Computed values

We ran DFT (LDA) on FeMn [Pm-3m] and found that its magnetic moment per atom is 1.4 μ_B/atom.